DFT results

Within DFT-r2SCAN, Ni6InTe2 (I4mm, No. 107) is found to have a compression modulus of 119 GPa.
Within DFT-r2SCAN, Zr6Ru7Al16 (Fm-3m, No. 225) is found to have a compression modulus of 158 GPa.
Within DFT-r2SCAN, Sr2AlGe (Amm2) is found to have a compression modulus of 37 GPa.
Within DFT-r2SCAN, Sr5Al5Bi (P-6m2, No. 187) is found to have a compression modulus of 37 GPa.
Ba2AgGa7 (P-4m2) was studied in DFT-r2SCAN, where its compression modulus equals 54 GPa.
Hf2CuGa3 (Cm) was studied in DFT-r2SCAN, where its compression modulus equals 135 GPa.
ErS2 (P4/nmm) was studied in DFT-r2SCAN, where its compression modulus equals 102 GPa.
IrTeSe (P3m1, No. 156) was studied in r2SCAN+rVV10, where its compression modulus equals 68 GPa.
ZrV2P (Cmcm, No. 63) was studied in DFT-r2SCAN, where its compression modulus equals 175 GPa.
La2RuC4 (Ibam, No. 72) was studied in DFT-r2SCAN, where its compression modulus equals 129 GPa.
Within DFT-r2SCAN, Y2Mg3Zn3 (R3m, No. 160) is found to have a compression modulus of 58 GPa.
Within DFT-r2SCAN, MoPt12Ga3 (P4/mmm) is found to have a compression modulus of 243 GPa.
YInGaSn (Pmmm, No. 47) was studied in DFT-r2SCAN, where its compression modulus equals 66 GPa.
AgCrZrS4 (Imma) was studied in DFT-r2SCAN, where its compression modulus equals 79 GPa.
Within DFT-r2SCAN, BaMg2Ag (Cmcm) is found to have a compression modulus of 27 GPa.
Sc4ZrAl5 (P4/mmm) was studied in DFT-r2SCAN, where its compression modulus equals 86 GPa.